Calculated properties

When tetragonal LiKSe in P4/nmm, No. 129 is calculated with Boltzmann equation in r2SCAN, the κl,avg at room temperature (r²SCAN) is 3.82 W/mK.

When LiScO2 in I41/amd is calculated with Boltzmann equation in r2SCAN, the κl,avg at room temperature (r²SCAN) is 5.6 W/mK, the κL,max/κL,min at room temperature (r2SCAN, BTE) is 1.05, the smallest principal value of the lattice thermal conductivity tensor at room temperature from the Boltzmann transport equation with r²SCAN is 5.45 W/mK and the mean relative phonon linewidth at room temperature (BTE, r2SCAN) is 6.2 %.